r2SCAN with spin–orbit coupling run on Ta2CrF12 in P-1 finished: mL(Cr) with the spin axis along [1 0.07 −0.64] = -0.011 μB
r2SCAN with HSE06 band edges run on Ba2SrO3 in Immm, interstitial Ba, in the growth that favours it most (remark: further charges may be stable) finished: formation energy (charge +2, Fermi level at VBM) = -1.61 eV, formation energy (charge +1, Fermi level at VBM) = 1.92 eV, formation energy (charge 0, Fermi level at VBM) = 5.45 eV
r2SCAN+rVV10 run on Ba5P3 in P6_3/mcm finished: electron occupation of the 5p subshell per barium atom = 6.0, VBM-referenced center of mass of the occupied Ba 5p partial DOS = -13.85 eV, electron occupation of the 3p subshell per phosphorus atom = 4.9, VBM-referenced center of mass of the occupied P 3p partial DOS = -1.63 eV
DD-RSH-CAM run on chalcopyrite CdSiSb2, P on the Si site (remark: further charges may be stable) finished: (-1/+1) transition level above the valence band = 0.69 eV, (-1/+1) transition level below the conduction band = 0.26 eV